Task: estimate the HSE06 ΔSCF on r2SCAN+rVV10 geometries result for a surface Al atom (bonded to 3 O, and to O of the adsorbate; 0.3 Å above the adsorbate-free surface's top heavy atom) beside intact adsorbed SiMe3(OMe) on bare α-Al2O3(0001) (coverage 0.73 per nm²) (remark: its lab check passed, but had no case like this; its calibration, in a metal, may not carry over; at best metastable, as a reacted form is lower).
Answer: Al 2p3/2 core-level binding energy (CLBE, from the surface's pre-adsorption vacuum level, aligned to one measured peak) 78.38 eV